Simulation summary

compound, symmetry, system, functional, result
LaAgO3, "R-3c, #167", started as R3c, r²SCAN, density ρ 7.268 g/cm3; average nearest-neighbour interatomic distance 2.165 Å; a 5.879 Å; c 13.50 Å; shortest distance between silver and a neighbouring atom 2.112 Å
BaPbSn2O6, "P4_2/mcm, #132", -, GGA-PBE, density ρ 7.832 g/cm3; average nearest-neighbour interatomic distance 2.222 Å; a 5.846 Å; c 8.410 Å